Calculated properties

compound  space group  case  functional  remark  result
tetragonal MoPt<sub>3</sub>  #139  -  WC  -  N(E) within ~0.2 eV of E<sub>F</sub> 0.776 states/eV per atom; average Fermi velocity 4.255 10⁵ m/s
monoclinic CoNiZr<sub>2</sub>  #11  -  r²SCAN  -  atomic volume 16.3 Å³ per atom
Pb2TeBr2  C2/m  -  rVV10  -  atomic volume 35.6 Å³ per atom
Mg2SiGePSb3  P1  -  HSEsol  -  theoretical E<sub>gap</sub> 1.20 eV
orthorhombic O<sub>4</sub>SrW  #36  -  r2SCANh  -  theoretical E<sub>gap</sub> 3.44 eV
trigonal ordered In<sub>0.25</sub>Ga<sub>0.75</sub>P<sub>0.25</sub>Sb<sub>0.75</sub>  #156  -  HSE12+SOC  -  theoretical minimum direct energy gap 0.266 eV
tetragonal In<sub>5</sub>LaRh  #123  -  r²SCAN  -  phonon contribution to the basal-plane electrical resistivity at 300 K 12.37 μΩ·cm; phonon resistivity ρ<sub>ph</sub> parallel to c at T = 300 K 18.81 μΩ·cm; EPC constant λ 0.263; electronic mean free path at T = 300 K 13.63 nm
trigonal BaBiHMg  #156  -  PBEsol  -  hole effective mass (harmonic mean over directions) 0.381 mₑ; shear modulus (VRH average) 23.69 GPa; aggregate Young's modulus Y (VRH) 57.42 GPa; c<sub>11</sub> 83.52 GPa; c<sub>12</sub> 27.44 GPa
tetragonal AgAuGeTe<sub>4</sub>Zn  #82  -  PBEsol  -  atomic volume 29.5 Å³ per atom
tetragonal Fe<sub>4</sub>Ir  #87  -  r²SCAN  -  magnetic moment per atom 2.40 μ_B/atom
YScCu2  Fm-3m  -  HSE06  -  frequency of the lowest Γ-point optical mode (negative values denote imaginary frequencies) 69.28 cm^-1
cubic AuMnPt<sub>6</sub>  #225  -  r²SCAN  not the ground state  frequency of the lowest Γ-point optical mode (negative values denote imaginary frequencies) 81.21 cm^-1
Fe2Se3  R-3c  -  r²SCAN  -  frequency of the lowest Γ-point optical mode (negative values denote imaginary frequencies) 128.4 cm^-1
orthorhombic MoNiSi<sub>3</sub>Zr  #38  -  HSEsol  without LO-TO splitting  highest-frequency Γ mode without LO–TO splitting 399 cm^-1
cubic Ag<sub>2</sub>GeLi  #225  -  PBEsol  without LO-TO splitting  highest-frequency Γ mode without LO–TO splitting 327 cm^-1
tetragonal Mn<sub>4</sub>Pd<sub>3</sub>Pt  #139  uniaxial [100] strain of -1.2%  HSE06  -  atomic volume 15.3 Å³ per atom